Simulation summary

Task: estimate the r²SCAN+rVV10 result for the band of the symmetric Si-O stretch of O bonded to C and Si (mixed with the skeletal bend at Si bonded to C and three O; one mode per cell) at the reacting site after the step O-H* + SiPh(OMe)3 → O-SiPh(OMe)2* + MeOH on amorphous SiO₂ with a surface OH density of 4.1 nm⁻² (1.5 nm² surface cell) (remark: one small patch, and a learned potential made the glass; the product may have lower forms).
Answer: ⟨d⟩ of the stretching bonds 1.645 Å, interatomic force constant along the bond axis, from the Cartesian Hessian 23.2 eV/Å² and contribution of the assigned motion to the band 38 %

Q: What does GGA-PBEsol give for the band of the Sb-H stretch of SbH2 bonded to Si (2 modes per cell) at the reacting site after the step SbH3(g) → SbH2* + H* (at two bonded surface atoms (bare Si and bare Si)) on otherwise H-terminated Si(110) (1.3 nm² surface cell) (remark: the product may have lower forms)?
A: The ⟨d⟩ of the stretching bonds is 1.736 Å.